Simulation summary

zinc-blende GaAs (F-43m), (S_As–Ga_As) defect complex, charge +1, spin 1, about Cs symmetry, nucleus: As with 4 Ga at 2.45 to 2.49 Å, 3.94 Å from the atom with the most spin, mean of 2 alike by r2SCAN on HSE06 geometries (remark: the ground state is unsure; the isotropic part lacks core polarization; in a test radical the isotropic part was over 25% off the all-electron value) => isotropic ⁷⁵As hyperfine coupling a 26.1 MHz, axial ⁷⁵As hyperfine coupling b (A∥ = a + 2b) 12.3 MHz
amorphous indium gallium zinc oxide with an atomic ratio of In:Ga:Zn = 2:1:3, Ga atom (bonded to 4 O; to 5 O without the defect; 2.41 Å from the defect) at an O vacancy (charge +2; the missing O was bonded to 1 In, 1 Ga and 2 Zn; nearest metals Zn at 2.1 Å, Zn at 2.3 Å, In at 2.4 Å, Ga at 2.4 Å and Zn at 3.3 Å) by r2SCAN meta-GGA (remark: such values missed their lab check; a learned potential made the glass) => quadrupole coupling C_Q of ⁷¹Ga -14.3 MHz, field-gradient asymmetry η 0.88
α-quartz SiO2 (P3221), Sn on Si's site next to interstitial O, in its lowest form at each charge by HSE06 hybrid DFT (remark: not checked against measurements) => relaxation volume (charge +2, Fermi level at the valence band top) 19.3 Å³, relaxation volume (charge +2, Fermi level at the conduction band bottom) 52.9 Å³
reconstructed a-Al2O3 surface with F, one impact of a neutral 15 eV Ar atom, incident along the normal, aimed at a point 0.1 Å from the highest atom, which is F, on a line that passes 0.07 Å from F 1.3 Å above the top and 0.98 Å from Al at the top, slab at 0 K, at the moment of the greatest force on the projectile by RPBE on r2SCAN geometries (remark: not checked against measurements; one trajectory, not a mean; a learned potential made the glass) => potential energy (relative to the slab at rest and the projectile far away) 6.45 eV
ferroelectric orthorhombic HfO2, (Mg_Hf–C_O) defect complex, charge -1, at a 3-fold site of O, C1 symmetry by RPBE at r2SCAN's lattice => bond length C-O (at the defect) 1.433 Å
GaN capped with SiO2 on its polar surfaces, N atom (bonded to 4 Ga at 1.87 to 1.98 Å; 2.0 Å from the defect's centre; 1.6 Å into the GaN from the interface at the Ga face (0001) of GaN) at a Ga dangling bond (backed by three N) (charge 0; spin moment 1 μB; 0.7 Å into the GaN from the interface at the Ga face (0001) of GaN) in a stack by HSE06 hybrid DFT (remark: one small model of the interface) => intrinsic-atomic-orbital (IAO) charge of N (ground state) -0.88 e
Ti2CN (I41/amd), B trapped at a vacancy of N by r2SCAN+rVV10 on rescaled r2SCAN geometries (remark: not checked against measurements) => log10 of the vacancies per host atom needed to trap half of the B (100 °C) -53.5, log10 of the vacancies per host atom needed to trap half of the B (400 °C) -29.8, log10 of the vacancies per host atom needed to trap half of the B (800 °C) -18.9
NiSi (Pnma), bound P–vacancy pair, with the vacancy on the Ni site, by RPBE on rescaled r2SCAN geometries (remark: not checked against measurements; the lowest interstitial has a host atom off its site, which may take a high barrier to reach; in the undisturbed crystal it would dissolve less, bind to vacancies much more strongly and perhaps move faster) => log10 of the vacancies per host atom needed to trap half of the P (100 °C) -23.9, log10 of the vacancies per host atom needed to trap half of the P (400 °C) -13.3, log10 of the vacancies per host atom needed to trap half of the P (800 °C) -8.4
reaction Ti(N(CH3)2)2Cl* → Ti(N(CH3)2)Cl* + N(CH3)2* on Si/Ti-terminated C54-TiSi2(131) (axes a < b < c) by rev-vdW-DF2 (remark: this method puts whole depositions too far uphill) => reaction energy (each species adsorbed separately) 0.07 eV
Si3H8* + Br* → SiH3SiH2SiH2* + HBr* step on Si-terminated WSi2(112) (tetragonal phase) at 6.4 nm⁻² Br precoverage, 1.24 nm² cell by r2SCAN+rVV10//rev-vdW-DF2 (remark: not checked against measurements; the surface itself rearranges; the layer rearranges into a higher form than its reference, and a lower one may exist; the layer rearranges into a lower form than its reference; the layer has a lower arrangement that the search missed) => reaction energy (each species adsorbed separately) 1.40 eV
SiH3SiH2 adsorbed on Ir(111) precovered with 2.5 Me-amd per nm², 1.61 nm² cell, Me-amd: N,N'-dimethylacetamidinate by rev-vdW-DF2 (remark: this method missed its lab check on clean surfaces; a bond is so stretched that an adsorbate may be little more than its pieces) => formation energy (against SiH4(g) and H2(g)) -1.98 eV
lone Zr ad-atom on Al(111) by transition-state theory on r2SCAN+rVV10 (remark: this method missed its lab check on barriers) => rate per path of hopping in the easiest direction (25 °C) 2e+10 s⁻¹, rate per path of hopping in the easiest direction (100 °C) 4.8e+10 s⁻¹
4H polytype SiC(11-20), adsorbed S coverage 14.9 nm⁻² on the initially clean surface, 1.07 nm² cell by r2SCAN+rVV10 (remark: a rebuilt layer, which a real surface needn't reach) => mean Bader charge before the modification (lifted surface C bonded to 2 S of the added atoms) -2.76 e, mean Bader charge after the modification (lifted surface C bonded to 2 S of the added atoms) -0.25 e
free monolayer of h-BN, one impact of a neutral 15 eV Ar atom, incident along the normal, aimed at a point 0.1 Å from the highest B atom, on a line that passes 0.10 Å from B at the top and 1.38 Å from N at the top, slab at 0 K by PBEsol molecular dynamics (remark: not checked against measurements; one trajectory, not a mean) => number of the slab's bonds left broken 0.00
protolytic elimination of HF from W(OH)F5 + H2O to form W(OH)2F4 in the gas phase by transition-state theory with Eckart tunneling on r2SCAN-D4//ωB97X-D3(BJ) (remark: the same calculation in ωB97M-V missed its lab check on rates) => log10 of the rate constant in cm³ molecule⁻¹ s⁻¹ (100 °C, high-pressure limit) -22.3, log10 of the rate constant in cm³ molecule⁻¹ s⁻¹ (200 °C, high-pressure limit) -20.7, log10 of the rate constant in cm³ molecule⁻¹ s⁻¹ (300 °C, high-pressure limit) -19.6, log10 of the rate constant in cm³ molecule⁻¹ s⁻¹ (400 °C, high-pressure limit) -18.9
amorphous SiO2 on β-Ga2O3(-201), O atom (bonded to 2 Si at 1.62 Å with an angle of 165°; 5.5 Å from the defect's centre; 4.3 Å into the amorphous SiO2 from the interface) at an O vacancy (charge 0; 1.3 Å into the amorphous SiO2 from the interface) in a stack by r2SCAN ΔSCF on HSE06 geometries (remark: atoms' shifts narrowly missed their lab check; one small model of the interface; includes this model's interface dipole) => core-level O 1s binding-energy shift (relative to the mean line inside the β-Ga2O3 without the defect) 1.36 eV